compound & space group & case & functional & remark & result \\
\hline
Hf0.625Zr0.375O2 & #14 & configurationally random alloy & HSE06 & - & E_c(k ≈ (0.45, 0, 0.14)) − E_VBM 5.43 eV \\
SrCa2O3 & #164 & strontium on the calcium site, in the growth that favours it most & r2SCAN with HSE06 band edges & - & formation energy in the 0 charge state with the Fermi level at the valence band maximum 0.14 eV \\
ScCo2 & Fd-3m & (111) surface, ending in half a plane of Co over Sc & r2SCAN & - & perpendicular relaxation of the outermost cobalt atoms away from the slab's central plane -0.22 angstrom \\
Tl3SbS4 & #2 & (010) surface, Tl-terminated, with S beneath, from the bulk band edges & r2SCAN+rVV10 & - & ionization potential (IP) 5.0 eV \\
Cd0.75Zn0.25TiO3 & #148 & configurationally random alloy & HSE06 & - & E_c(k ≈ (0.09, 0.39, 0.33)) − E_VBM 4.82 eV; E_c(k ≈ (0.13, 0.11, 0.35)) − E_VBM 4.85 eV; gap from the valence-band maximum to the Γ-point conduction-band edge 4.91 eV; E_c(k ≈ (0, 0, 0.52)) − E_VBM 5.02 eV \\
1:2 ordered perovskite barium magnesium tantalum oxide & - & magnesium on the barium site, site 1a at 0 0 0 & r2SCAN with HSE06 band edges & - & zero-phonon line for electron capture in charge state +1 4.10 eV; Franck–Condon shift for electron capture at charge +1 1.26 eV; mean phonon energy of the q → q − 1 electron-capture transition with q = +1 53 meV; lower bound to the Huang-Rhys S factor for electron capture at a centre in charge state +1 23.8; classical CC-diagram barrier to nonradiative electron trapping by a defect of charge +1 1.61 eV; emission peak energy for radiative electron capture in charge state +1 2.85 eV \\
V5Se4 & #12 & (20-1) surface, Se-terminated, with V beneath & r2SCAN & - & surface energy per unit area 0.4 J m-2 \\
zinc-blende BeS & F-43m & Be vacancy & r2SCAN with HSE06 band edges & - & unpaired-electron count n_unp at a net charge of -1 1; unpaired-electron count n_unp at a net charge of -2 0.00 \\
K5Na3Mo4O16 & #1 & hydrogen in an interstitial position & r2SCAN with HSE06 band edges & - & zero-phonon line (ZPL) for hole capture at q = -1 4.25 eV; Franck–Condon shift for hole capture at charge -1 2.35 eV; PL band maximum ħω_max for radiative capture of a VBM hole in charge state -1 1.90 eV; emission linewidth at room temperature for hole capture by the -1 charge state 0.87 eV \\
Ba3In2O6 & #139 & electron trapped by its own lattice distortion & r2SCAN & no self-trapped carrier was found & trapping energy E_trap 0.00 eV \\
RhPS & #29 & (100) surface, PS-terminated, with Rh beneath, from the bulk band edges & HSE06 & - & ionization potential (IP) 6.2 eV \\
Sr4Bi2O & #139 & (103) surface, terminated by a half-occupied layer of Sr, with Bi beneath, from the bulk band edges & r2SCAN+rVV10 & - & E_vac − E_CBM 0.9 eV \\
Ba2Ta15O32 & R-3 & - & r2SCAN & - & Ta–O nearest-neighbor distance 1.90 angstrom; Ba–O nearest-neighbor distance 2.91 angstrom \\
MgZnSe2 & #8 & self-trapped hole (STH) & r2SCAN+rVV10 & no self-trapped carrier was found & trapping energy E_trap 0.00 eV \\
MgGa2SiAs4 & I-42m & (102) surface, ending in MgGa2SiAs4 over MgGa2SiAs4, from the bulk band edges & r2SCAN & - & E_vac − E_CBM 4.1 eV \\
Ga4GeSb2Te & #121 & antimony vacancy, in the growth that favours it most & r2SCAN+rVV10 with HSE06 band edges & further charges may be stable & formation energy in the -3 charge state with the Fermi level at the valence band maximum 4.27 eV \\
cubic Y2O3 & Ia-3 & Er on Y's site, site 24d at 0.28 0 0.25, in the growth that favours it most & r2SCAN with HSE06 band edges & further charges may be stable & formation energy ΔE_f with the Fermi level at the center of the bandgap 0.09 eV \\
CuGa0.125Al0.875S2 & #122 & configurationally random alloy & r2SCAN & - & cell volume per atom 18 Å3/atom \\
Ti8GeSi7 & #2 & (001) surface, Ti4GeSi3-terminated, with Ti4Si4 beneath & r2SCAN & - & perpendicular relaxation of the outermost titanium atoms away from the slab's central plane -0.18 angstrom; perpendicular relaxation of the outermost silicon atoms away from the slab's central plane 0.09 angstrom; perpendicular relaxation of the outermost germanium atoms away from the slab's central plane 0.17 angstrom \\
monoclinic calcium pyroniobate & - & (10-1) surface, O-terminated, with O and Ca beneath & r2SCAN & - & surface energy per unit area 1.1 J m-2 \\
V3Au2 & #139 & (103) surface, terminated by a half-occupied layer of V, with V and Au beneath & r2SCAN & - & isotropic part of the surface stress tensor (positive for tension) 1.9 N/m \\
diruthenium trisilicide & #60 & aluminum on the silicon site, site 8d at 0.18 0.06 0.59, in the growth that favours it most & r2SCAN with HSE06 band edges & - & formation energy ΔE_f with the Fermi level at the center of the bandgap 0.28 eV \\
HgBeS2 & #122 & (110) surface, S-terminated, with HgBe beneath, from the bulk band edges & HSE06 & - & ionization potential (IP) 6.5 eV \\
Ca4GeSe5 & I4 & (110) surface, ending in CaSe over CaSe, CaSe and CaSe, from the bulk band edges & r2SCAN+rVV10 & - & ionization potential (IP) 4.7 eV \\
clinopyroxene CaZnGe2O6 & C2/c & Li on Ca's site & r2SCAN with HSE06 band edges & further charges may be stable & unpaired-electron count n_unp at a net charge of 0 1; unpaired-electron count n_unp at a net charge of -1 0.00 \\
bridgmanite (magnesium metasilicate) & - & erbium on the magnesium site & r2SCAN with HSE06 band edges & further charges may be stable & number of unpaired non-4f electrons (q = +1) 0.00; number of unpaired non-4f electrons (q = 0) 1 \\
Y0.767In0.233Te & #225 & configurationally random alloy & r2SCAN+rVV10 & - & ΔH_f -1.3 eV/atom \\
Mg3ZrTi2N6 & C2/m & N vacancy, site 8j at 0.25 0.17 0.27, in the growth that favours it most & r2SCAN with HSE06 band edges & further charges may be stable; By its imaginary polar vibration the perfect crystal would distort at 0 K, and these numbers are for the undistorted form & formation energy ΔE_f with the Fermi level at the center of the bandgap -0.74 eV \\
Al2O3 & - & Sn migration by the interstitial mechanism, corundum, charge +4 & r2SCAN & 1 of the search's elastic bands or relaxations gave no result, which could hide a lower path; In r2SCAN a form with the displaced host atom further from the guest, or the host further rearranged, lies up to 0.4 eV below the lowest compact form; this method missed its lab check & E_mig for diffusion in three dimensions 3.87 eV \\
GaCrSnO6 & #102 & (101) surface, O-terminated, with GaO beneath & r2SCAN & - & work function Φ 7.6 eV \\
4H-carborundum & #186 & tungsten in an interstitial position, in the growth that favours it most & r2SCAN with HSE06 band edges & - & formation energy in the -1 charge state with the Fermi level at the valence band maximum 13.77 eV; formation energy in the -2 charge state with the Fermi level at the valence band maximum 17.02 eV \\
Sr3Se2S & #71 & (103) surface, Sr3Se2S-terminated, with Sr3Se2S beneath & r2SCAN+rVV10 & - & surface energy per unit area 0.5 J m-2 \\